With HSE06 (partly with r2SCAN force constants) + T-matrix, we obtain for Ta_{i} in cubic boron arsenide (space group F-43m, No. 216) (in the q = +1 charge state) (remark: not checked against measurements; from a small supercell, whose images affect the defect strongly) a lowest resonance frequency of phonon scattering from scattering phase shifts, sharp and broad resonances alike of 2.4 THz. Calculations on interstitial Ti at the perfect screw dislocation in Si (space group Fd-3m) (Burgers vector 1/2⟨110⟩, line along ⟨110⟩, core structure: glide set, reconstructed with a double period, one defect per 15.4 Å of line) with r²SCAN (remark: not checked against measurements) yield a charge transition level ε(+1/0) at the dislocation core, relative to the bulk VBM of 0.31 eV and a bulk defect level (+1/0) above Ev of 0.69 eV. With DD-r2SCAN, we obtain for a Zr_{Al}-N_{O} pair in corundum (aluminium oxide) (lowest-energy configuration for each charge state) (remark: the supercell may bias an open shell's anisotropy; not checked against measurements) a minimum eigenvalue of the elastic dipole tensor P(q = -1), electron chemical potential at the VBM (positive for a defect that expands the host) of 15.8 eV, a median eigenvalue of Pij for q = -1 and EF = Ev (positive = lattice expansion) of 30.0 eV and a P_max(q = -1, EF = E_VBM), largest eigenvalue of the elastic dipole tensor (positive = expansion) of 33.7 eV. With r2SCAN+rVV10, we obtain for the band of the Hf-S stretch of SH bonded to Hf (mixed with the torsion of SH bonded to Hf; one mode per cell) at the reacting site after the step O-HfBr3* + H2S → O-HfBr2(SH)* + HBr (earlier: HfBr4 binds at O-H and loses Br as HBr) on (101) surface of α-cristobalite SiO2 with 4.9 Q³ silanols/nm² (cell area 1.6 nm²) (remark: the product may have lower forms; less sure, as it couples to atoms that were held) an assigned motion's contribution to the vibrational band of 67 %. With DD-RSH-CAM, we obtain for Er_{Ga} in ordered Ga0.875Al0.125As (space group F-43m, No. 216) (ordered alloy, 24g site, 4 As neighbours at a mean 2.46 Å) a shortest Er–As bond length, q = 0 of 2.70 angstrom and a distance of the Er atom from the lattice site, charge 0 of 0.12 angstrom. Calculations on Al on Hf's site next to N on O's site in HfO2 (space group Pca21) (charge +1, spin 1/2, on the O site with 3 Hf at a mean 2.10 Å, about C1 symmetry, nucleus: Hf with 7 O at 2.09 to 2.29 Å, 3.12 Å from the atom with the most spin) with PBEsol on HSE06 geometries (remark: the electron may be partly the host's own; the isotropic part lacks core polarization) yield an isotropic hyperfine coupling constant of ¹⁷⁷Hf of 26.7 MHz and a dipolar ¹⁷⁷Hf hyperfine coupling constant T (A∥ = a_iso + 2T) of 2.68 MHz. Calculations on Cl loss from SiCl4* to give SiCl3* and Cl* on the Si-terminated (110) facet of Mo3Si already carrying 11.8 N adatoms per nm² (surface cell area 1.35 nm²) with optB88-vdW//rev-vdW-DF2 (remark: the same calculation in rev-vdW-DF2 missed its lab check on clean surfaces' barriers; the layer has a lower arrangement that the search missed; the surface itself rearranges; counts from the reactant's rearranged layer; may include a further rebuilding of the surface; the clean surface's value is doubtful) yield a ΔETS relative to the clean surface (gas-phase reference for both) of 0.00 eV. With optB88-vdW//rev-vdW-DF2, we obtain for the reaction SiH2I2* → SiHI2* + H* on Si-terminated tetragonal WSi2(112) precovered with 6.4 CH per nm² (1.24 nm² cell) (remark: the same calculation in rev-vdW-DF2 missed its lab check on clean surfaces' barriers; the surface itself rearranges; the layer rearranges into a higher form than its reference, and a lower one may exist; any barrier to entering the layer is left out; the saddle is mainly another motion than the bond's breaking) a transition-state energy relative to the gas-phase reactant of -0.05 eV. With HSE06 on r2SCAN geometries, we obtain for an O atom (bonded to 3 Ga; 3.16 Å from the defect) at an O vacancy (charge 0; the missing O was bonded to 3 Ga; nearest metals Ga at 1.5 Å, Ga at 1.6 Å, Ga at 2.3 Å, In at 3.5 Å and Ga at 3.7 Å) in amorphous In-Ga oxide (In:Ga = 1:5) (remark: such values missed their lab check; a learned potential made the glass) a C_Q (e²qQ/h) of ¹⁷O of 4.70 MHz. With RPBE on rescaled r2SCAN geometries, we obtain for a free-standing 2.27 nm thick (110) film of MoSi2 (space group I4/mmm) (10 atomic layers) (remark: not checked against measurements) an excess energy with respect to bulk at 0 K of 0.152 eV atom⁻¹ and an energy relative to bulk, normalised to the nominal surface area (T = 0 K) of 2.02 J m-2. Calculations on the H-transfer step from adsorbed CH2CNHCH to the Ni(111) surface, CH2CNHCH* → CH2CNHC* + H* with harmonic transition-state theory on r2SCAN+rVV10//rev-vdW-DF2 (remark: the same calculation in rev-vdW-DF2 missed its lab check on barriers) yield a log10(k1/s⁻¹), forward step, T = 200 °C of 5.6, a log10(k1/s⁻¹), forward step, T = 300 °C of 7.0, a log10(k1/s⁻¹), forward step, T = 400 °C of 7.9 and a log10 kb (s⁻¹ per site, unit coverages) at 300 °C of 7.6. With r²SCAN, we obtain for substitutional Mo on the Si site at the Si-terminated CoSi2(111)/N-terminated WC-type TaN(0001) coincidence interface (areal solute density 1/0.86 nm⁻², commensurate 7:12 surface cells, θ = 10.9°, ε(TaN) = -2.2%, -2.2%) (remark: not checked against measurements; an idealized interface, with no sites tried inside the TaN; a lower structure may exist; the clean interface may be only metastable) an E_seg at the most stable segregation site, relative to a substitutional site in bulk CoSi2 (negative if bound) of -0.63 eV. With DD-RSH-CAM, we obtain for Ti_{Zn} in sphalerite (zinc(II) sulfide) a shortest Ti–S bond length, q = +2 of 2.27 angstrom, a distance of the Ti atom from the lattice site, charge +2 of 0.05 angstrom, a shortest Ti–S bond length, q = +1 of 2.35 angstrom, a distance of the Ti atom from the lattice site, charge +1 of 0.05 angstrom, a shortest Ti–S bond length, q = 0 of 2.42 angstrom and a distance of the Ti atom from the lattice site, charge 0 of 0.03 angstrom. Calculations on a Vac_{Al}-O_{i} pair in PdAl (space group P213, No. 198) with r²SCAN (remark: not checked against measurements; a lower pair with a displaced host atom isn't counted; only metastable, as the same atoms are lower as a pair) yield an E_f − E_f,min for O sites, Pd-rich limit bounded by zero native defect formation energy of 0.59 eV, an E_f − E_f,min for O sites, Al-rich limit bounded by zero native defect formation energy of 3.08 eV and a ΔEf relative to the most stable O site (midpoint chemical potentials) of 1.50 eV. Calculations on an isolated Mn atom on a single MoTe2 layer with rev-vdW-DF2 (remark: the same calculation in r2SCAN+rVV10 missed its lab check on barriers; a closer site of lower spin may have been missed) yield a lowest hopping diffusion barrier of 0.188 eV. Calculations on Cl adsorbed as a single atom on NiSi(111) with Ni/Si termination and 1.7 CH2CHCH2 units per nm² preadsorbed (surface cell area 1.16 nm²) with rev-vdW-DF2 yield a total net Bader charge summed over the adsorbate atoms of -0.75 e, a work function change upon adsorption, ΔΦ of 0.19 eV and a highest adsorbate normal-mode frequency (harmonic approximation) of 304 cm^-1.